Computed values

When removal of one neutral hydrogen atom from SiHCl3⁺ in vacuum to leave SiCl3⁺ is calculated with ωB97M-V//ωB97X-D3(BJ) (remark: not checked against measurements), the ΔE_diss(0 K) is 0.37 eV. When (cyclopentadienyl)tris(dimethylamido)hafnium adsorbed on a full inhibitor layer of trimethoxy(propyl)silane (bound by Si(nPr)(OMe)3 + H* → SiC5H13O2* + CH4O; 2.8 per nm²), less one molecule per cell, on amorphous SiO2 surface bearing 4.1 OH groups per nm² (A = 1.45 nm² per cell) is calculated with HSE06-D3(BJ)//r²SCAN+rVV10 (remark: not checked against measurements; one patch of a glass that a learned potential made; the adsorbed precursor has a lower state, perhaps behind a barrier; the slab has a lower form), the molecular ΔE_ads (negative for binding) is -0.96 eV. When O(i) in cubic Ni3Si in Pm-3m (in equilibrium with H2O and H2 at 1 bar each, compound phases excluded) is calculated with PBEsol on rescaled r²SCAN geometries (remark: not checked against measurements), the log₁₀ c_eq (dissolved O atoms per host atom, T = 100 °C) is -50.0, the log₁₀ c_eq (dissolved O atoms per host atom, T = 400 °C) is -28.7 and the log₁₀ c_eq (dissolved O atoms per host atom, T = 800 °C) is -18.7. When an In atom (bonded to 6 O; 2.70 Å from the defect) at interstitial H (charge -1; as a hydroxyl; nearest metals In at 2.6 Å, In at 2.7 Å, In at 2.7 Å, Zn at 2.8 Å and Ga at 2.9 Å) in amorphous oxide with a metal composition of In:Ga:Zn = 5:1:6 is calculated with r2SCAN (remark: such values missed their lab check, which had only other elements; a learned potential made the glass; metals trap two of the electrons, and in HSE06 such forms are almost never as stable as charge +1; includes a lasting rearrangement of the glass), the ¹¹⁵In nuclear quadrupole coupling constant (C_Q) is 157 MHz and the quadrupolar asymmetry is 0.77.